First-principles data

crystal & case & functional & remark & NQCC C_Q for Ga-71 [MHz] & EFG asymmetry parameter η \\
\hline
amorphous InGaZnO4 (cooled at 270 K/ps) & Ga atom (bonded to 4 O at 1.80 to 1.88 Å), defect-free, quenched sample 2 & r2SCAN & such values missed their lab check; a learned potential made the glass & 13.9 & 0.56 \\